First-principles data

| formula | space group | functional | result |
|---|---|---|---|
| Na2Pd3O4 | Immm | r²SCAN+rVV10 | magnetic moment 0.00 Bohr magnetons per atom |
| Cu3AsTe4 | I-42m | r²SCAN+rVV10 | cell volume per atom 26.1 A^3/atom |